DFT results

Formula  Space group  Case  Method  Remark  Substitution energy [eV]
Heusler Co2MnGa  Fm-3m  point defect Au_Mn, substituted fraction x = 1/8  MACE-MPA-0 (machine-learned potential)  -  1.51
Pt  -  point defect Si_Pt, substituted fraction x = 1/27  HSE  doubtful  -1.89